Cs₁₆Li₁₆Co₇O₂₈(CO₄) (P1, triclinic), ion: Li, by: vacancy, directions: 1 by a learned potential (on structures that it relaxed and DFT didn't) → Li vacancy migration barrier along the lowest-energy path (machine-learning potential) 0.77 eV
Cs₁₆Li₁₆Co₇BO₃₂ (P1, triclinic), ion: Li, by: vacancy, directions: 1 by a learned potential (on structures that it relaxed and DFT didn't) → Li vacancy migration barrier along the lowest-energy path (machine-learning potential) 0.86 eV